DFT results

PBEsol predicts that orthorhombic Nb8Mo6FeNi (Fmmm, No. 69) has an average volume per atom of 15.7 Å³/atom.
HSE06+D3 gives trigonal Ga5Al3TeSe7 (P3m1, No. 156) (at 6 GPa) a cell length a of 3.678 Å, a cell length c of 30.43 Å, a crystal density of 5.169 g/cm3, a mean NN distance of 2.416 Å, a minimum distance from Se to its nearest neighbors of 2.403 Å and a longest center-to-vertex distance in the Se coordination polyhedron of 2.419 Å.
r2SCAN gives tetragonal manganese molybdate (MnMoO4) (P4/nbm, No. 125) (constrained to the CaMoO4 lattice) a mean NN distance of 1.910 Å and an avg. NN distance at the Mn site (8 neighbors) of 2.442 Å.
HSE06 gives orthorhombic Li12As2BiP (Imm2, No. 44) (uniaxially strained by -3.6% along [010]) a theoretical minimum direct band gap of 1.937 eV.
PBEsol gives tetragonal LuNb2Al4 (I4/mmm, No. 139) a lowest optical phonon frequency at Γ (imaginary shown as negative) of 97.49 cm⁻¹.
rev-vdW-DF2 gives I2Br (C2) (-1% uniaxial strain along [100]) a theoretical minimum direct band gap of 1.394 eV.
PBEsol gives orthorhombic YBiO2Se (Cmcm, No. 63) ((100) in-plane biaxial strain of +1.2%) a hole eff. mass (directional harmonic avg.) of 0.572 m0, a strain energy per atom of 2.531 meV/atom and a direction-averaged in-plane stress σip (positive for tension) of 1.887 GPa.
SCAN predicts that Sn4S3Te (Amm2) (on the lattice of Pb4S3Te) (remark: doubtful: the gap is so narrow that the bands may be crossed or inverted) has a theoretical minimum direct band gap of 0.132 eV.
rVV10 gives rhombohedral tantalum diselenide (TaSe2) (R-3m, No. 166) a ΔEf of -0.71 eV atom⁻¹.
HSE06 gives tetragonal iodine (I) (I4/mmm, No. 139) (remark: doubtful) a mean Fermi velocity ⟨vF⟩ of 14.73 10⁵ m/s.
r2SCAN gives cubic Rb3NiH6 (Fm-3m, No. 225) a DOS near EF (about ±0.2 eV) of 0.343 states/eV per atom, a GH of 10.01 GPa, an E_VRH of 25.93 GPa, a c11 of 32.45 GPa, a c12 of 15.37 GPa and a c44 of 11.13 GPa.
MN15 gives rhombohedral CsCrTe2 (R3m, No. 160) (at 1 GPa) a total magnetic moment per atom of 0.75 Bohr magnetons per atom.
r2SCAN gives rhombohedral Pb4STe3 (R-3m, No. 166) a cell length a of 4.523 Å, a cell length c of 88.45 Å, a crystal density of 7.907 g/cm3, a mean NN distance of 3.183 Å, a minimum distance from Te to its nearest neighbors of 3.245 Å and a longest center-to-vertex distance in the Te coordination polyhedron of 3.257 Å.
HSE06+D3 gives thiourea phase I (CH4N2S) (at 2 GPa) an average volume per atom of 9.5 Å³/atom.
HSEsol gives tetragonal Al3N2As (I-4m2, No. 119) ((001) in-plane biaxial strain of +1.5%) a theoretical minimum direct band gap of 1.050 eV.
PBEsol predicts that Y3As2Bi (P-3m1) (P3m1 order with 17% unlike pairs) has a ΔEf of -1.36 eV atom⁻¹.
rev-vdW-DF2 predicts that tetragonal Cs2HfBr5I (I4mm, No. 107) has an average volume per atom of 36.4 Å³/atom.
r2SCAN gives monoclinic NbMoW5 (Cm, No. 8) ((001) in-plane biaxial strain of -3%) a theoretical E_gap of 0.00 eV.
MGGAC predicts that triclinic C10H12N2O4 (P-1, No. 2) (remark: doubtful) has a me* of 3.44 m0.
PBEsol gives monoclinic strontium nitride (Sr3N2) (C2/m, No. 12) an average volume per atom of 20.7 Å³/atom.
r2SCAN+D3(BJ) gives SeO2 (Pmc21) (-0.75% biaxial strain in the (100) plane) a median ħω of optical transitions of 7.245 eV, a strain energy per atom of 0.608 meV/atom and a direction-averaged in-plane stress σip (positive for tension) of -0.483 GPa.
PET-OMAD-S (machine-learned potential) gives tetragonal Y2Cu4As5 (I4/mmm, No. 139) (remark: without LO-TO splitting) a top zone-centre optical mode of 224 cm⁻¹.
PBEsol+SOC predicts that hexagonal Co3Pd (P-6m2, No. 187) (ferromagnetic configuration) has a total magnetic moment per atom of 1.33 Bohr magnetons per atom.
r2SCAN predicts that tetragonal HfMn2As2 (I4/mmm, No. 139) has a theoretical E_gap of 0.00 eV.